Sr4PbTe3Se2 (space group Cm) was studied in SOGGA11, where its orientationally averaged effective hole mass (harmonic average) equals 0.353 m_0 and its Sr4PbSe5–Sr4PbTe5 mixing energy (I4/m endmembers as reference) equals 15.86 meV/atom.
Within r2SCAN meta-GGA, LiAg4F5 (space group I4/m) (remark: doubtful) is found to have an orientationally averaged effective hole mass (harmonic average) of 2.170 m_0.
Within MS-B86bl, KRbLaSbSe4 (space group P2/m) (remark: doubtful) is found to have an orientationally averaged effective hole mass (harmonic average) of 0.767 m_0.
Within mBEEF, rubidium azide (space group R-3m) (remark: doubtful) is found to have an orientationally averaged effective hole mass (harmonic average) of 2.549 m_0.
Be2HgZnS4 (space group P3m1) was studied in r2SCAN meta-GGA, where its orientationally averaged effective hole mass (harmonic average) equals 0.598 m_0.
Within r2SCAN meta-GGA, Li2SnGeSeS3 (space group Cm) is found to have an orientationally averaged effective hole mass (harmonic average) of 0.572 m_0 and a highest phonon frequency at q = 0 for the cell used in the calculation of 382.3 cm-1.
LiYPtSn (space group F-43m) was studied in MS2, where its orientationally averaged effective hole mass (harmonic average) equals 0.255 m_0.
Ga4TeSeS2 (space group R3m) was studied in r2SCAN+D3(BJ), where its orientationally averaged effective hole mass (harmonic average) equals 0.271 m_0.
Within r2SCAN meta-GGA, BaSe3 (space group P4/mbm) is found to have an orientationally averaged effective hole mass (harmonic average) of 0.698 m_0 and a total-energy difference E − E_P-421m of 97.67 meV/atom.
Au2Al2Se3S (space group P1) was studied in r2SCAN meta-GGA, where its orientationally averaged effective hole mass (harmonic average) equals 0.423 m_0, its highest phonon frequency at q = 0 for the cell used in the calculation equals 405.3 cm-1 and its AuAlS2–AuAlSe2 mixing energy (P2/c endmembers as reference) equals 7.960 meV/atom.
KNa3TiS4 (space group P-43m) was studied in DFT (PBEsol), where its orientationally averaged effective hole mass (harmonic average) equals 3.212 m_0, its Hill-averaged shear modulus G_H equals 3.86 GPa, its E_Hill equals 10.71 GPa, its single-crystal elastic constant C11 equals 33.20 GPa and its single-crystal elastic constant C12 equals 7.38 GPa.
Within rVV10, InSiTe2S (space group C2) (remark: doubtful: the gap is so narrow that the bands may be inverted) is found to have an orientationally averaged effective hole mass (harmonic average) of 0.484 m_0.
Within r2SCAN meta-GGA, RbTlS5 (space group Cm) is found to have an orientationally averaged effective hole mass (harmonic average) of 1.494 m_0.
Cs2LaAgBr6 (space group Fm-3m) was studied in DFT (PBEsol), where its orientationally averaged effective hole mass (harmonic average) equals 0.641 m_0, its Hill-averaged shear modulus G_H equals 7.58 GPa, its E_Hill equals 20.64 GPa, its single-crystal elastic constant C11 equals 39.31 GPa and its single-crystal elastic constant C12 equals 17.41 GPa.
Within DFT (PBEsol), BaHgF4 (space group P4/mmm) (remark: doubtful) is found to have an orientationally averaged effective hole mass (harmonic average) of 2.096 m_0.
Within DFT-LDA, Rb2Li3I5 (space group C2/m) is found to have an orientationally averaged effective hole mass (harmonic average) of 0.860 m_0.